Computed values

Formula & Symmetry & Case & Functional & Result \\
\hline
HfVGe & I4/mmm, tetragonal & no spin & r²SCAN & mass per unit volume 10.18 g/cm3; electronic DOS g(E_F) 0.463 per eV per atom \\
Pd5Au5In2 & C2/m, monoclinic & - & r²SCAN & mass per unit volume 14.47 g/cm3; ΔE vs. competing phases 31 meV atom⁻¹; crystal binding energy relative to isolated atoms 3.85 eV atom⁻¹; electronic DOS g(E_F) 0.33 per eV per atom \\
Y5InSe4 & I4/m, tetragonal & - & r2SCAN+rVV10 & mass per unit volume 5.83 g/cm3; ΔE vs. competing phases 0 meV atom⁻¹; crystal binding energy relative to isolated atoms 5.29 eV atom⁻¹; electronic DOS g(E_F) 0.32 per eV per atom \\
Ti7Mo(CO3)16 & P-1, triclinic & - & r²SCAN & mass per unit volume 2.76 g/cm3; ΔE vs. competing phases 57 meV atom⁻¹; crystal binding energy relative to isolated atoms 6.03 eV atom⁻¹ \\